Calculated properties

When intermetallic RuRh3Sn8 [P422, no. 89] is calculated with TM (remark: doubtful), the energy of mixing from RuSn2 and RhSn2 in the I4/mcm structure is -3.966 meV/atom.